Simulation summary

[DFT-r2SCAN] InGa3AsSb3 [Pmm2, no. 25], neutral vacancy on the antimony sublattice (site 2 of 3), 32-site supercell, all Δμ = 0 relative to the elemental phases: formation energy = 2.27 eV
[DFT (LDA)] Bi2Te3-type In2Te3 [R-3m], Na substituting for In, 1 in 14 (remark: doubtful: the cells may differ in a second way, such as a distortion that only some of them made, so their differences needn't come from the stated change): density of states within about 0.4 eV of the Fermi level = 0.415 states/eV per atom
[DFT-r2SCAN] AlB2-type manganese diboride [P6/mmm, no. 191], substitutional cadmium impurity at the manganese site, 1/8 substitution: lattice constant a = 3.032 Å, lattice constant c = 3.192 Å, mean distance from the doped site to its 12 nearest neighbours = 2.429 Å, change in volume per atom = 7.513 %
[DFT (LDA)] Co6Ga5Al [Cmmm, no. 65]: density of states within about 0.4 eV of the Fermi level = 0.607 states/eV per atom
[mTASK] ScBi3O6 [P21/c, no. 14], neutral vacancy on the bismuth sublattice (6-fold site), 40-atom supercell: computed widest gap near the Fermi level = 1.727 eV, computed gap between filled and empty levels = 0.000 eV
[DFT-PBEsol] Ba2PtInO6 [Fm-3m, no. 225], substitutional carbon impurity at the oxygen site, 1/24 substitution: density of states within about 0.4 eV of the Fermi level = 0.467 states/eV per atom
[DFT-HSE06] Ca6PdAu5 [C2/m, no. 12]: density of states within about 0.4 eV of the Fermi level = 0.496 states/eV per atom
[OFR2] Ti4BN2 [Cmcm, no. 63], substitutional selenium impurity at the boron site, 1/6 substitution: density of states within about 0.4 eV of the Fermi level = 0.439 states/eV per atom
[DFT-PBEsol] Fr2GeP2 [Ibam, no. 72], neutral germanium-on-phosphorus antisite, 30-atom supercell: computed gap between filled and empty levels = 0.214 eV
[DFT-PBEsol] Ir4Pt5 [I4/mmm], (100) surface, 12.4 Å film: work function = 5.21 eV
[DFT-PBEsol] Rb4Zn2PbSn [Amm2, no. 38], neutral vacancy on the rubidium sublattice (site 1 of 2), 32-atom supercell: mean outward shift of the defect site's first shell of neighbours = -0.054 Å, largest shift of a host atom = 0.840 Å
[DFT-r2SCAN] Zr5Se5O3 [Cm, no. 8]: density = 5.563 g/cm³, mean distance to the nearest neighbour = 2.342 Å, lattice constant a = 12.03 Å, lattice constant b = 7.074 Å, lattice constant c = 7.918 Å, β of the conventional cell = 127.2 °
[BEEF-vdW] Ag12Ga3Sn [P4/mmm, no. 123], neutral vacancy on the silver sublattice (site 2 of 5), 32-atom supercell (remark: doubtful): density of states within about 0.4 eV of the Fermi level = 0.367 states/eV per atom
[DFT-HSE06] MoWNi8 [P2/m, no. 10] (remark: doubtful: the cell isn't fully relaxed): volume = 12.4 Å³ per atom
[DFT-PBEsol] Ga2AlPSb2 [P1, no. 1], neutral aluminum-on-gallium antisite (site 3 of 4), 36-atom supercell: mean outward shift of the defect site's first shell of neighbours = 0.004 Å, largest shift of a host atom = 0.015 Å
[r2SCAN+D3(BJ)] VS2N3Cl2 [P-1], neutral N vacancy (next to 2 S), 32-atom cell, from the pure elements: formation energy = -0.30 eV